Computed values

When the point defect Vac(Pd)⁰ (site 4 of 5) in tetragonal InMgPd14 (space group P4/mmm) (32-site supercell, all Δμ = 0 relative to the elemental phases) is calculated with r2SCAN+SOC (remark: doubtful: it includes the strain energy of another functional's geometry), the formation energy is 1.05 eV. We ran r²SCAN on a neutral O vacancy (5-fold site) in NaSr2Ta3O9 (space group P-3m1) (30-atom cell, from the pure elements) and found that its formation energy is 6.92 eV. When the point defect Ru(Ti)⁰ (site 3 of 4) in monoclinic Cu2Ru3TaTi4 (space group Cm) (30-site supercell, all Δμ = 0 relative to the elemental phases) is calculated with r2SCAN+SOC (remark: doubtful: it includes the strain energy of another functional's geometry), the formation energy is 1.33 eV. When the point defect Pd(As)⁰ in tetragonal AsCoPd5 (space group P4/mmm) (28-site supercell, all Δμ = 0 relative to the elemental phases) is calculated with r²SCAN, the formation energy is 3.04 eV. We ran LDA on the point defect Vac(H)⁰ (1-fold site) in tetragonal H5MnRb3 (space group I4/mcm) (36-site supercell, all Δμ = 0 relative to the elemental phases) (remark: not the ground state; doubtful: it includes the strain energy of another functional's geometry) and found that its formation energy is 1.20 eV. We ran PET-OMat-S (machine-learned potential) on the point defect Se(Pb)⁰ (next to 4 Se and 1 Te) in triclinic ordered PbCd3Se2.5Te1.5 (space group P1) (32-site supercell, all Δμ = 0 relative to the elemental phases) and found that its formation energy is 1.43 eV. When the point defect Vac(La)⁰ in tetragonal Cu2LaO4 (space group I4_1/a) (28-site supercell, all Δμ = 0 relative to the elemental phases) is calculated with BEEF-vdW (remark: doubtful: it includes the strain energy of another functional's geometry), the formation energy is 10.49 eV. We ran r2SCAN+SOC on the point defect Vac(Ga)⁰ (site 2 of 4) in orthorhombic AsGa4N3 (space group Pmn2_1) (32-site supercell, all Δμ = 0 relative to the elemental phases) (remark: doubtful: it includes the strain energy of another functional's geometry) and found that its formation energy is 4.59 eV. We ran PBEsol on the point defect Rh(Mg)⁰ in cubic LaMgRh4 (space group F-43m) (24-site supercell, all Δμ = 0 relative to the elemental phases) and found that its formation energy is 2.23 eV. We ran HSE06 on the point defect Vac(W)⁰ (next to 4 Ge and 6 Si) in tetragonal ordered W0.5Mo0.5Ge0.25Si1.75 (space group P4mm) (48-site supercell, all Δμ = 0 relative to the elemental phases) (remark: doubtful: it includes the strain energy of another functional's geometry) and found that its formation energy is 3.49 eV. We ran r2SCAN+rVV10 on a neutral Pd-on-Mg antisite (14-fold site) in Mg3Pd4Al (space group I4/mmm) (32-atom cell, from the pure elements) and found that its formation energy is 0.72 eV. We ran LDA on the point defect Vac(F)⁰ (next to 2 Ca) in tetragonal CaCs4F5 (space group I4/m) (30-site supercell, all Δμ = 0 relative to the elemental phases) (remark: doubtful: it includes the strain energy of another functional's geometry) and found that its formation energy is 6.94 eV. We ran r²SCAN on the point defect B(i)⁰ in monoclinic As3Pd4Sr2 (space group C2) (36-site supercell, all Δμ = 0 relative to the elemental phases) and found that its formation energy is 0.83 eV. When the point defect Vac(In)⁰ in tetragonal InMgNSc2 (space group P4/mmm) (30-site supercell, all Δμ = 0 relative to the elemental phases) is calculated with PET-OMat-S (machine-learned potential), the formation energy is 2.64 eV. We ran HSE06 on a neutral Au vacancy (site 3 of 3) in Cs4Au3Ag (space group Pmm2) (32-atom cell, from the pure elements) (remark: doubtful: it includes the strain energy of another functional's geometry) and found that its formation energy is 0.59 eV. We ran r²SCAN on the point defect Vac(S)⁰ (site 4 of 4) in monoclinic CsIn5S8 (space group C2/m) (28-site supercell, all Δμ = 0 relative to the elemental phases) and found that its formation energy is 2.45 eV. When the point defect Cd(i)⁰ in trigonal CdCl6CsSc (space group P312) (27-site supercell, all Δμ = 0 relative to the elemental phases) is calculated with MACE-MPA-0+D3(BJ) (machine-learned potential), the formation energy is 1.19 eV. When the point defect Vac(In)⁰ (site 2 of 6) in orthorhombic AsIn6P2Sb3 (space group Pmm2) (24-site supercell, all Δμ = 0 relative to the elemental phases) is calculated with r²SCAN, the formation energy is 3.04 eV. We ran PBEsol on a neutral As-on-Cu antisite in K4Cu2AsSb (space group Amm2) (32-atom cell, from the pure elements) and found that its formation energy is 0.08 eV. When the point defect N(i)⁰ in tetragonal Hf2N4NbZr (space group I-4m2) (32-site supercell, all Δμ = 0 relative to the elemental phases) is calculated with PBEsol, the formation energy is 3.16 eV. We ran PBEsol on the point defect Vac(Ag)⁰ (site 2 of 9) in monoclinic Ag9Cu3Sn4 (space group Pm) (32-site supercell, all Δμ = 0 relative to the elemental phases) and found that its formation energy is 0.51 eV. We ran PET-OMAD-S (machine-learned potential) on the point defect Vac(Al)⁰ (site 4 of 4) in tetragonal Al9Hf2Sc (space group P4/mmm) (24-site supercell, all Δμ = 0 relative to the elemental phases) and found that its formation energy is 1.40 eV. When the point defect Si(Al)⁰ in monoclinic AlN3SiSr (space group P2_1) (48-site supercell, all Δμ = 0 relative to the elemental phases) is calculated with GAM (remark: doubtful: it includes the strain energy of another functional's geometry), the formation energy is 1.94 eV. When the point defect Sc(i)⁰ in orthorhombic BaCuScTe3 (space group Cmcm) (36-site supercell, all Δμ = 0 relative to the elemental phases) is calculated with r²SCAN, the formation energy is 1.73 eV.